With DFT-r2SCAN, we obtain for Fe₄Te₃S₅ [No. 146] (remark: doubtful: it includes the strain energy of another functional's geometry) an excess enthalpy over a mechanical mixture of Pa-3 FeTe₂ and Pa-3 FeS₂ of 103.2 meV atom⁻¹.